Crystal  Symmetry  Case  Theory  Remark  Result
monolayer ZrS3 on Sb(01-12)  -  -  r2SCAN+rVV10  -  monolayer–substrate separation 3.389 Å; vacuum level shift on adding the 2D layer 0.587 eV
PaHCl2  R3m  -  HSE  -  computed minimum direct band gap 0.18 eV
Fd-3m La2Sn2O7(100) on I4/mcm Ba3SiO5(001)  -  -  r2SCAN+rVV10  -  separation work 2.18 J/m^2; shortest nearest-neighbour distance across the interface 1.99 Å; interface dipole potential 3.44 eV
BaGaF5  P2_12_12_1, orthorhombic  native Ba interstitial (Ba_i), defect formation energy minimized over growth conditions  r2SCAN with HSE06 band edges  further charges may be stable  formation energy at the VBM for charge state +1 1.28 eV